Calculated properties

Calculations on BiAs₂InSe₂Te₄ in Pm ((001) in-plane biaxial strain of -3%) with r2SCAN+rVV10 yield a distance from Bi to its farthest first-shell neighbor of 3.179 Å and a perpendicular strain ε_⊥ along the (001) normal of 3.215 %.
With HSE06+D3, we obtain for GaBiS in C2/m ((100) in-plane biaxial strain of +1%) a distance from Bi to its farthest first-shell neighbor of 2.975 Å and a perpendicular strain ε_⊥ along the (100) normal of -0.774 %.